Computed values

| formula | system | method | remark | harmonic wavenumber (intensity-weighted mean) [cm-1] |
|---|---|---|---|---|
| a-SiO2 with 4.1 surface OH sites per nm² | band of the bend of OH bonded to Si (mixed with the Si-O stretch of OH bonded to Si; 2 modes per cell) at the reacting site before the step O-H* + O-HfI3* → (O)2HfI2* + HI (earlier: HfI4 binds at O-H and loses I as HI), cell area 1.5 nm² | r²SCAN+rVV10 | such values missed their lab check in r2SCAN+rVV10; one small patch, and a learned potential made the glass | 910 |